Calculated properties

Task: estimate the revTPSS result for Hf2MoPb (P4/mmm, tetragonal).
Answer: density of states within about 0.2 eV of the Fermi level 0.469 states/eV per atom and mean Fermi velocity 4.437 10⁵ m/s

Task: estimate the DFT-HSE06 result for Hg2PbTe3 (P-3m1, trigonal).
Answer: density of states within about 0.2 eV of the Fermi level 0.223 states/eV per atom

Q: What does vdW-DF-cx give for BaMn2Pb2 (I4/mmm, tetragonal)?
A: The density of states within about 0.2 eV of the Fermi level is 0.409 states/eV per atom and the largest spin moment on one atom is 3.622 μB.

Task: estimate the DFT-r2SCAN result for AlHfN3Nb (P3m1, trigonal).
Answer: density of states within about 0.2 eV of the Fermi level 0.166 states/eV per atom

Q: What does DFT-r2SCAN give for Ag4CoNi3 (R3m, rhombohedral)?
A: The density of states within about 0.2 eV of the Fermi level is 0.660 states/eV per atom, the spin polarisation near the Fermi level is -55.76 % and the largest spin moment on one atom is 2.049 μB.

Q: What does DFT-r2SCAN give for Hg2GaBi5 (Cm) (remark: doubtful: it relaxed to a cell whose proportions differ from the given one's by over 8%)?
A: The density of states within about 0.2 eV of the Fermi level is 0.405 states/eV per atom.

Q: What does DFT-r2SCAN give for IrLaLu5Te2 (Amm2, orthorhombic)?
A: The density of states within about 0.2 eV of the Fermi level is 0.733 states/eV per atom.

Task: estimate the PBEsol+SOC result for Ti2CoPtSi2 (R3m) (on the lattice of Ti2CoNiSi2).
Answer: density of states within about 0.2 eV of the Fermi level 0.569 states/eV per atom

Q: What does MS2 give for HfN4Ta3 (C2/m, monoclinic) (using the HfMo3N4 cell parameters)?
A: The density of states within about 0.2 eV of the Fermi level is 0.304 states/eV per atom.

Task: estimate the DFT-r2SCAN result for Pd5Ru (C2/m, monoclinic) (uniaxial strain ε = -1.6% along [100]).
Answer: density of states within about 0.2 eV of the Fermi level 1.516 states/eV per atom, energy relative to the unstrained cell 2.499 meV/atom and uniaxial stress, positive in tension -3.448 GPa

Task: estimate the DFT-PBEsol result for Al3Cu2NiSc2Zr (Amm2, orthorhombic) ((100) plane strained biaxially by +2.25%).
Answer: density of states within about 0.2 eV of the Fermi level 0.525 states/eV per atom and mean in-plane stress, positive in tension 2.084 GPa

Task: estimate the DFT-HSE06 result for BiInZr4 (Cmmm, orthorhombic).
Answer: density of states within about 0.2 eV of the Fermi level 0.400 states/eV per atom

Task: estimate the optB88-vdW result for AgAlPbTe4 (I-4, tetragonal).
Answer: density of states within about 0.2 eV of the Fermi level 0.157 states/eV per atom

Task: estimate the BEEF-vdW result for Sr4Zn (I4/mmm, tetragonal).
Answer: density of states within about 0.2 eV of the Fermi level 1.066 states/eV per atom

Task: estimate the DFT-r2SCAN result for Ba3Pb2Si2Zn2 (Cm, monoclinic).
Answer: density of states within about 0.2 eV of the Fermi level 0.251 states/eV per atom

Task: estimate the optB88-vdW result for CrN4V2W (P-6m2, hexagonal) (uniaxial strain ε = -1.5% along [0001]).
Answer: density of states within about 0.2 eV of the Fermi level 0.555 states/eV per atom